First-principles data

Calculations on Ba4PdAs2 (Cc) with HSE06 yield a calculated VBM–CBM gap of 1.38 eV.
With HSE06 with spin-orbit coupling, we obtain for Mg2PbAs2 (P63/mmc) a calculated VBM–CBM gap of 0.48 eV.